Calculated properties

Compound	Symmetry	Theory	Volume [Å³/atom]
SrMnOSe	P21/m	r2SCAN	22.3